Within r2SCAN+U shifted to the HSE06 gap, UHgBr6 (P-1) is found to have a direct absorption onset at α = 1 μm⁻¹ of 2.89 eV, a theoretical onset energy in excess of the band gap E_g of 0.08 eV, a direct absorption onset at α = 10 μm⁻¹ of 3.20 eV, a direct absorption coefficient at 589 nm of 0.00 per μm and an ideal solar cell efficiency for a 0.5 μm thick absorber with direct absorption only of 5.2 %.
Fr2LiCmBr6 (Fm-3m) was studied in r2SCAN+rVV10, where its valence band effective density of states N_v at 300 K equals 3e+20 cm^-3, its valence-band separation E_v1 − E_v2 within the VBM spin channel equals 0.00 eV and its ΔE to VB top of opposite spin equals 0.14 eV.
Within DFT-r2SCAN, SnTiCu2 (P63/mmc) is found to have a DOS at the Fermi level (SOC included) of 0.32 per eV per atom.
O2RuF5 (Immm) was studied in r2SCAN+rVV10, where its ruthenium 4d occupation number per atom equals 5.3, its DOS-weighted average of E − E_F over occupied Ru 4d states equals -5.21 eV, its oxygen 2p occupation number per atom equals 3.6, its DOS-weighted average of E − E_F over occupied O 2p states equals -4.99 eV, its fluorine 2p occupation number per atom equals 5.4 and its DOS-weighted average of E − E_F over occupied F 2p states equals -4.32 eV.
AlMnCa2S5 (Cmc21) was studied in DFT-r2SCAN, where its avg. Bader charge (Ca) equals 1.54 e, its avg. Bader charge (Mn) equals 1.32 e, its avg. Bader charge (Al) equals 2.35 e and its avg. Bader charge (S) equals -1.35 e.
CrSiS3 (R-3) was studied in DFT-r2SCAN, where its mean Cr spin magnetic moment including the spin polarization it induces equals 2.9 Bohr magnetons.
Within DFT-r2SCAN, FeSr6N5 (P63/mcm) is found to have an iron 3d occupation number per atom of 6.2, an occupied Fe 3d band center relative to the valence band maximum of -3.41 eV, a nitrogen 2p occupation number per atom of 4.7 and an occupied N 2p band center relative to the valence band maximum of -2.21 eV.
USn2S5 (C2/c) was studied in r2SCAN+rVV10, where its average volume per atom equals 26 Å³/atom.
Within DFT-r2SCAN, CuPt3Y4 (Pmm2) is found to have an imaginary part of the interband dielectric function at 3 eV of 11 and an imaginary part of the interband dielectric function at 5 eV of 7.4.
Within r2SCAN+rVV10, C12H32Cl2CuN4O8 (P-1) is found to have an elastic constant C44 of 4.0 GPa, an elastic constant C55 of 5.0 GPa, an elastic constant C66 of 6.3 GPa, an elastic constant C14 of 1.7 GPa, an elastic constant C15 of -0.3 GPa and an elastic constant C16 of 0.7 GPa.
Within r2SCAN+rVV10, rock-salt PbSe (Fm-3m) is found to have an electron density-of-states effective mass of 0.40 mₑ, an effective DOS N_c (T = 300 K) of 6.2e+18 cm^-3, an energy separation to the next conduction band of 1.28 eV, a hole effective mass of 0.15 mₑ, a m_h* (DOS) of 0.36 mₑ and a valence band effective density of states N_v at 300 K of 5.5e+18 cm^-3. When PbSe (Fm-3m) is measured, the hole mass is 0.34 m_e (halite).
MnBaO2Cl (Cmcm) was studied in r2SCAN+U, where its minimum manganese–oxygen bond distance d_min equals 1.89 angstrom, its minimum barium–oxygen bond distance d_min equals 2.70 angstrom and its minimum manganese–chlorine bond distance d_min equals 3.01 angstrom.
CdSiAsP (Cc) was studied in DFT-r2SCAN, where its electron density-of-states effective mass equals 0.39 mₑ, its effective DOS N_c (T = 300 K) equals 6e+18 cm^-3, its energy separation to the next conduction band equals 0.27 eV, its hole effective mass equals 0.33 mₑ, its m_h* (DOS) equals 0.37 mₑ and its valence band effective density of states N_v at 300 K equals 5.7e+18 cm^-3.
Within DFT-HSE06, half-Heusler SnRhTa is found to have a theoretical bandgap of 1.6 eV.
Within DFT-r2SCAN, Ir2Mo (Pnma) is found to have a Mo 4d PDOS at E_F (states/eV/Mo atom) of 0.41 and an Ir 5d PDOS at E_F (states/eV/Ir atom) of 0.32.
AlMnSc2 (P4/mmm) was studied in DFT-r2SCAN, where its Sc 3d PDOS at E_F (states/eV/Sc atom) equals 0.71, its Mn 3d PDOS at E_F (states/eV/Mn atom) equals 0.81 and its Al 3p PDOS at E_F (states/eV/Al atom) equals 0.28.
NiZnBaF7 (P21/c) was studied in r2SCAN+U, where its m(Ni) equals 0.94 Bohr magnetons.
Within DFT-r2SCAN, Al5Cu3Y2 (Ibam) is found to have a bulk resistivity times mean free path along the axis where the product is largest of 18.6 ×10⁻¹⁶ Ω m².
Within r2SCAN+rVV10, Cs3HSe (Pmmn) is found to have a theoretical min. direct gap of 2.93 eV.
Ti4SnSb2 (I-42d) was studied in DFT-r2SCAN, where its avg. Bader vol. (Ti) equals 12.6 Å3, its avg. Bader vol. (Sn) equals 28.8 Å3 and its avg. Bader vol. (Sb) equals 29.4 Å3.
Ag2IrSr8 (C2/m) was studied in r2SCAN+rVV10, where its spontaneous magnetization equals 0.016 T and its Fermi-level spin polarization equals -3 %.
Within DFT-r2SCAN, 99Ru Mössbauer spectroscopy of RuMo2B2 (Pnnm) is found to have an isomer shift (IS) at the Ru site relative to Ru metal of -0.14 mm/s, an eQV_zz(Ru) of 0.50 mm/s, an electric field gradient V_zz at Ru of 6.47 ×10²¹ V/m² and an EFG asymmetry parameter η at the Ru site of 0.42.
CrIrBr6 (C2) was studied in r2SCAN+U+rVV10, where its opposite-spin valence band edge below the VBM equals 0.03 eV and its energy of the other spin channel's band edge above the conduction band minimum equals 0.77 eV.
AmCs6S4 (P63mc) was studied in DFT-HSE06, where its theoretical bandgap equals 1.2 eV.
Within r2SCAN+U, BiCo3O8 (P21) is found to have a c-axis hole effective mass of 11 mₑ, a m_h* (∥ b) of 22 mₑ and a hole eff. mass (a direction) of 44 mₑ.
PtRhSrGe2 (I-4m2) was studied in DFT-r2SCAN, where its minimum platinum–germanium bond distance d_min equals 2.49 angstrom, its minimum rhodium–germanium bond distance d_min equals 2.49 angstrom and its minimum strontium–germanium bond distance d_min equals 3.29 angstrom.
Within DFT-r2SCAN, AlInPt6Ba2 (R-3m) is found to have an avg. Bader charge (Ba) of 1.39 e, an avg. Bader charge (Pt) of -0.93 e, an avg. Bader charge (In) of 0.66 e and an avg. Bader charge (Al) of 2.12 e.
SnInHf4 (Cmmm) was studied in DFT-r2SCAN, where its position of the reflectivity dip equals 480 nm and its R at the reflectance dip equals 48 %.
Within DFT-r2SCAN, Zn4YCa2Si4 (Immm) is found to have a compression modulus of 78 GPa.
Within DFT-r2SCAN, CoY2C4 (Ibam) is found to have an avg. Bader charge (Y) of 1.89 e, an avg. Bader charge (Co) of 0.48 e and an avg. Bader charge (C) of -1.06 e.
Sc6NiS4 (Cmcm) was studied in DFT-r2SCAN, where its avg. Bader vol. (Ni) equals 31.5 Å3, its avg. Bader vol. (Sc) equals 12.2 Å3 and its avg. Bader vol. (S) equals 24.3 Å3.
Within DFT-r2SCAN, ScMnRbS3 (Cmcm) is found to have a maximum local spin magnetic moment μ_spin within a sphere of 3.91 Bohr magnetons.